Calculated properties

formula & space group & theory & result \\
\hline
CsKPdCl6 & P312 & r2SCAN + SOC & spin splitting ΔEVB 0.00 meV; spin splitting of the conduction band 4 meV \\
RbZnSb & P-6m2 & r2SCAN + SOC & spin splitting ΔEVB 0.00 meV; spin splitting of the conduction band 0.00 meV \\
Cs2NaLuBi2 & Ibam & r2SCAN + SOC & spin splitting ΔEVB 0.00 meV; α (VB spin splitting) 0.00 eV Å; spin splitting of the conduction band 0.00 meV; spin-splitting parameter α of the conduction band 0.00 eV Å \\
NaAgSr2Cl6 & R3 & r2SCAN + SOC & spin splitting ΔEVB 13 meV; spin splitting of the conduction band 0.00 meV \\